Simulation summary

perovskite superlattice with SrTiO3 and SrSnO3 layered parallel to the (111) plane, 3 and 1 cation planes in turn, stress-free, space group C2/m by r²SCAN+rVV10 (remark: not checked against measurements) -> effective coordination number of Ti 6, largest displacement of Ti from its ideal site 0.02 Å, mean bond length of Sn 2.034 Å, shortest bond of Sn 2.031 Å, effective coordination number of Sn 6, largest displacement of Sn from its ideal site 0.00 Å
Ti-doped monoclinic Hf0.5Zr0.5O2 (P21/c) with 6.25% of cation sites substituted, clamped to the polar phase's (001) plane at +2% biaxial strain, in its own lowest orientation, one quasi-random Hf15Zr15Ti2O64 cell by r²SCAN+rVV10 -> effective coordination number of Ti 5.5, mean bond length of Ti 1.996 Å, effective coordination number of Hf 6.7, mean bond length of Hf 2.124 Å, effective coordination number of Zr 6.7, mean bond length of Zr 2.134 Å
rutile TiO2 supercell (16 formula units) containing 1 oxygen vacancy and 2 Al substituting for Ti, lowest arrangement found, (100) film at -1% biaxial strain, space group Cm by r²SCAN+rVV10 (remark: not checked against measurements; the rutile cell can't hold a distortion that may lower it) -> effective coordination number of Ti 5.6, largest displacement of Ti from its ideal site 0.38 Å, largest displacement of O from its ideal site 0.18 Å
perovskite-type SrTiO3, (111) film clamped to the lattice of SrNbO3, space group Cc by r²SCAN+rVV10 (remark: not checked against measurements) -> effective coordination number of Ti 5.4, largest displacement of Ti from its ideal site 0.18 Å, largest displacement of O from its ideal site 0.14 Å
perovskite-type SrTiO3, (001) film clamped to the lattice of CaRuO3, space group I4cm by r²SCAN+rVV10 (remark: not checked against measurements) -> effective coordination number of Ti 5.7, largest displacement of Ti from its ideal site 0.11 Å, largest displacement of O from its ideal site 0.23 Å
perovskite-type CaTiO3, (110) film clamped to the lattice of SrRuO3, space group Pna21 by r²SCAN+rVV10 (remark: not checked against measurements) -> effective coordination number of Ti 5.7, largest displacement of Ti from its ideal site 0.12 Å, largest displacement of O from its ideal site 0.46 Å
perovskite superlattice with SrTiO3 and SrZrO3 layered parallel to the (111) plane, 3 and 1 cation planes in turn, stress-free, space group P-1 by r²SCAN+rVV10 (remark: not checked against measurements) -> effective coordination number of Ti 6, largest displacement of Ti from its ideal site 0.04 Å, mean bond length of Zr 2.068 Å, shortest bond of Zr 2.063 Å, effective coordination number of Zr 6, largest displacement of Zr from its ideal site 0.00 Å
Ti-alloyed polar Pca2₁ ZrO2 with Ti on 9.38% of cation sites, stress-free, one quasi-random Zr29Ti3O64 cell by r²SCAN+rVV10 -> effective coordination number of Ti 5.5, mean bond length of Ti 1.981 Å, effective coordination number of Zr 6.6, mean bond length of Zr 2.140 Å, effective coordination number of O 3.3, mean bond length of O 2.121 Å